DFT results

Task: estimate the PBEsol on rescaled r2SCAN geometries result for the interstitial-interstitial B–N complex in ruthenium [P63/mmc, #194] (96 atoms in the defect-free supercell) (remark: not checked against measurements; may not be converged with the cell's size; may not be converged with the k-mesh).
Answer: binding energy of the lowest-energy configuration found (positive = attractive) 0.024 eV